{"formula": "CuCl₂ surface with (001) orientation", "case": "reaction Cu(CO)* + 2 Cl* → Cu vacancy + CuCl2(CO)(g) at a top Cu atom (originally bonded to 4 Cl), A = 1.67 nm² per surface cell", "xc": "r2SCAN+rVV10", "remark": "not checked against measurements; a lower magnetic state may exist; an electron also moves, which the equation doesn't show; its electronic state is in doubt", "energy required for desorption of the etch product [eV]": 2.18}
{"formula": "dried amorphous SiO2, with strained, exposed Si and 1.4 free OH per nm²", "case": "HfCl4 adsorbed, 1.45 nm² cell", "xc": "r2SCAN+rVV10", "remark": "one patch of a glass that a learned potential made; the slab has a lower form", "d_min(Hf_molecule–O_surface) [angstrom]": 2.30, "d_min(Cl_molecule–H_surface) [angstrom]": 2.40, "adsorbate net charge from Bader analysis [e]": -0.02}
{"formula": "alpha-Al2O3", "sg": "R-3c", "case": "Ta on Al's site", "xc": "DD-RSH-CAM", "remark": "spin-orbit coupling matters here, and is left out; less sure for a partly filled d or f shell; a charge may not be stable; the host's gap may be too wide", "(-2/-4) defect level above the top of the valence band [eV]": 9.74, "(-2/-4) defect level below the bottom of the conduction band [eV]": 0.24}
{"formula": "the gas-phase oxidative addition CoCp(CO) + H2 → CoH2Cp(CO)", "xc": "transition-state theory with Eckart tunneling on PBE0-D3(BJ)//ωB97X-D3(BJ)", "remark": "the same calculation in ωB97M-V missed its lab check on rates; needs a change of spin, so may be far slower; overstated, as the saddle lies below the reactants; may be far slower at low pressure; a path in another spin may be far faster", "log10 k_HPL (singlet pathway, T = 100 °C, k in cm³/molecule/s)": -11.8, "log10 k_HPL (singlet pathway, T = 200 °C, k in cm³/molecule/s)": -12.1, "log10 k_HPL (singlet pathway, T = 300 °C, k in cm³/molecule/s)": -12.3, "log10 k_HPL (singlet pathway, T = 400 °C, k in cm³/molecule/s)": -12.4}
{"formula": "SiH₂OCH₃* → SiHOCH₃* + H* on the Si-terminated NbSi₂(101̄2) surface", "xc": "rev-vdW-DF2", "remark": "not checked against measurements; the surface itself rearranges", "energy of reaction with all species adsorbed separately [eV]": -0.22}
{"formula": "am-InGaZnO₄ with a surface OH concentration of 6.9 per nm²", "case": "surface Zn atom (bonded to 4 O; 1.1 Å below the adsorbate-free surface's top heavy atom) beside intact adsorbed TiCl4, adsorption density 0.86 nm⁻²", "xc": "HSE06 ΔSCF on r2SCAN+rVV10 geometries", "remark": "its lab check passed, but had no case like this; one small patch, and a learned potential made the glass; the surface is metastable, as it has a lower form; a bond of the surface opens", "ΔBE(Zn 2p3/2) vs. the substrate peak [eV]": 0.95}
{"formula": "AlN(10-10), with one OH on each top Al and one H on each top N, after replacing 6.5 OH per nm² by F", "case": "removal of one surface atom as AlF3(g), A = 0.93 nm² per surface cell", "xc": "RPBE//r2SCAN+rVV10", "remark": "not checked against measurements; an upper bound; the starting surface has a lower form", "energy cost of removal at the easiest site found, with any ligands abstracted from the surface [eV]": 6.21}
{"formula": "α-In₂Se₃-like monolayer Ga₂Se₃", "case": "at +2% biaxial strain, in a form with sixfold metals and the middle anion centred (AbCaB), on the polar form's lattice", "xc": "PBEsol", "remark": "not checked against measurements", "ΔE relative to the polar phase [meV per 5-atom cell]": 441.48}